Task: estimate the harmonic transition-state theory on RPBE//rev-vdW-DF2 result for the reaction MoH2(cyclo[CCHCHCHCH])(Cp)* → MoH2(Cp)* + cyclo[CCHCHCHCH]* on Mo/N-terminated β-Mo2N(001) (remark: an adsorbate's ring lies on the surface, and has nearly left its metal).
Answer: lg(k_fwd/s⁻¹) at 200 °C 12.4, lg(k_fwd/s⁻¹) at 300 °C 12.7 and lg(k_fwd/s⁻¹) at 400 °C 12.8

Task: estimate the ωB97X-D3(BJ) result for the reactant complex (RC) for the ligand-exchange reaction TaH(CH3O)4 + BH3 → TaH2(CH3O)3 + BH2OCH3 in the gas phase (S = 0).
Answer: length of the Ta–O bond that is cleaved in the reaction 1.89 angstrom, Ta-O MBO (bond broken on reaction) 1.15, length of the B–H bond that is cleaved in the reaction 1.27 angstrom, B-H MBO (bond broken on reaction) 0.64, Ta-H bond distance (bond that forms during the reaction) 2.04 angstrom and Mayer bond order of the Ta–H bond formed in the reaction 0.29

Q: What does r²SCAN+rVV10 give for the etch step *GaCl + Cl2(g) → *GaCl-Cl + Cl (on 1 P), where Cl is shared with Ga (Cl2 splitting its Cl-Cl bond; once the site has reacted with 1 Cl2) on clean GaP(110) (periodic slab with a lateral area of 1.25 nm²) (remark: the molecule first splits at other atoms; the saddle covers only a later part of the step; charges from the smooth valence density)?
A: The partial charge (Bader) on the reacting gallium at the transition state is 1.18 e and the partial charge (Bader) on the reacting phosphorus at the transition state is -0.03 e.

Task: estimate the DFT (r2SCAN) result for a-InGaZnO (In:Ga:Zn = 3:1:1) with one O atom replaced by F (parent site O, CN = 3: Ga (1.83 Å), In (2.07 Å), In (2.20 Å)) (remark: a learned potential made the glass; not checked against measurements; one site in one model).
Answer: Fermi level, counted upwards from the conduction band minimum, at which the ion takes two electrons and parts into a neutral O vacancy and a distant ion (charge +1) 0.77 eV

Task: estimate the PBEsol ΔSCF on r²SCAN+rVV10 geometries result for an O atom (in a molecule with no bond to the surface; bonded to H and C; accepting an H bond from N, donating an H bond to N) of intact adsorbed EtOH on amorphous Si3N4 with 4.3 NH2 and 4.3 NH per nm² (coverage 0.86 per nm²) (remark: its lab check passed, but had no case like this; one small patch, and a learned potential made the glass; the surface is metastable, as it has a lower form).
Answer: O 1s core-level binding energy (CLBE, from the surface's pre-adsorption vacuum level, aligned to one measured peak) 536.40 eV

Q: What does r²SCAN+rVV10 give for substitutional Nb on the Sb site in tellurantimony (antimony(III) telluride) (remark: the spin is unsure)?
A: The unpaired-spin count for q = +2 is 0.0, the unpaired-spin count for q = +1 is 1, the unpaired-spin count for q = 0 is 2, the local magnetic moment on the Nb atom in charge state +1, within its PAW sphere is 0.93 μB and the local magnetic moment on the Nb atom in charge state 0, within its PAW sphere is 1.40 μB.

Task: estimate the hybrid DFT (HSE06) result for Ti on Si's site next to a vacancy of Si in 4H-SiC [P63mc] (in its lowest form at each charge) (remark: not checked against measurements).
Answer: variation in defect formation energy with Fermi level at the top of the valence band, charge state -3, isotropic volume change of -1.5% 177 meV, variation in defect formation energy with Fermi level at the top of the valence band, charge state -3, isotropic volume change of +1.5% -190 meV, change in defect formation energy at -2% biaxial strain in the (001) plane for charge state -3, with the Fermi level at the VBM 316 meV, change in defect formation energy at +2% biaxial strain in the (001) plane for charge state -3, with the Fermi level at the VBM -1001 meV, strain-induced shift in formation energy for the lowest-energy defect orientation, uniaxial stress along [100], -1% strain, q = -3, E_F = E_VBM -109 meV and strain-induced shift in formation energy for the lowest-energy defect orientation, uniaxial stress along [100], +1% strain, q = -3, E_F = E_VBM -271 meV

Q: What does HISS give for a SH-treated Ga dangling bond (N3 back-bonded) near the SiO2/GaN interface on the polar faces (interface 1 (SiO2 on Ga-polar GaN(0001)), 0.6 Å into the GaN) (remark: one site in one model; the site was built around H, so may be tight; a lower structure may be missing; the passivant also bonds to other atoms; a nearby site is lower; a lower state of another sort isn't counted; its depth differs with its charge; not checked against measurements)?
A: The dissociation energy into the defect plus a free SH radical (positive if bound), charge +1 conserved is 0.00 eV, the dissociation energy into the defect plus a free SH radical (positive if bound), charge 0 conserved is 2.96 eV, the passivation energy relative to a free SH radical (positive for binding), mid-gap Fermi level in GaN is 1.58 eV and the binding energy relative to the gas-phase SH radical (positive when bound), Fermi energy at the CBM of GaN is 2.96 eV.

Task: estimate the r²SCAN+rVV10 result for a C atom (bonded to 3 H and Si; one of 3 alike) of intact adsorbed SiHMe3 on bare monoclinic HfO2(-111) (coverage 0.76 per nm²).
Answer: internuclear distance of the carbon-hydrogen bond 1.09 angstrom, internuclear distance of the carbon-silicon bond 1.86 angstrom and Δz above the uppermost heavy atom of the adsorbate-free surface 2.9 angstrom

Q: What does r²SCAN+rVV10 give for an unsupported (11-20)-oriented slab of 8 cation layers from the P-3m1 hexagonal polymorph of La2O3 (indices for (a, b, c) = (3.9, 3.9, 6.1) Å, 4 H2O(ads) per 41 Å² on each side) (remark: not checked against measurements; some molecules are loosely bound and turn easily; sensitive to the arrangement of H)?
A: The cation layer 7 effective coordination number (layers numbered from the higher-vacuum-level side) is 6.1 and the cation layer 8 effective coordination number (layers numbered from the higher-vacuum-level side) is 6.1.

Task: estimate the RPBE//r²SCAN+rVV10 result for the etch step (*Si)Si(OH)3 + HF(g) → *SiH + SiF(OH)3(g) (HF breaking the last Si-Si back bond; once the site has reacted with 2 H2O) on Si(110), with one H on each top Si atom (1.25 nm² cell) (remark: r2SCAN+rVV10 missed its lab check on barriers; may include the relief of strain in an etched pit).
Answer: energy barrier for the back reaction from the adsorbed product complex 4.80 eV

Q: What does RPBE//rev-vdW-DF2 give for the SiHCl3* → SiCl3* + H* step on Si-terminated Mo3Si(110) at a PF3 precoverage of 3.7 nm⁻² (simulation cell of 1.35 nm² in the surface plane) (remark: any barrier to entering the layer is left out)?
A: The transition-state energy referenced to the vapor-phase reactant is 1.39 eV.

Q: What does optB88-vdW//rev-vdW-DF2 give for the reaction cyclo[CH(SiH)CHCHCHCH]* → (Cp)* + SiH* on Si-terminated HfSi(210) (axes b < c < a) (remark: the same calculation in rev-vdW-DF2 missed its lab check)?
A: The forward activation barrier from the adsorbed reactant is 0.53 eV.

Q: What does DFT (r2SCAN) give for substitutional Ta on the Zr site in zirconium diboride [P6/mmm]?
A: The partial charge on tantalum from Bader analysis is 1.46 e, the local magnetic moment on Ta is 0 μB, the Ω_rel is -4.2 Å³, the minimum Ta-B distance is 2.52 angstrom and the minimum Ta-Zr distance is 3.16 angstrom.

Task: estimate the harmonic transition-state theory on RPBE//rev-vdW-DF2 result for ethylcyclopentadienyl elimination from surface-bound Al(CH3CH(CH2)CH3)2(EtCp) to Al(CH3CH(CH2)CH3)2* + EtCp* on the Al/Ru-terminated (110) surface of RuAl.
Answer: lg(k_rev/s⁻¹) at 300 °C, site-normalised, unit coverages 6.2 and log10 of the reactive sticking coefficient at 300 °C -4.0

Task: estimate the r²SCAN+rVV10 result for pristine rutile SnO2(110) after adsorption of 4.7 HF/nm² (lateral cell area of 1.29 nm²) (remark: from a provisional projection; sensitive to the slab's thickness).
Answer: ICOHP_avg,before of retained O–Sn back bonds for surface O that ends up bonded to 1 added H -6.07 eV and avg. ICOHP (O–Sn back bonds, intact), after modification, surface O bound to 1 added H -4.26 eV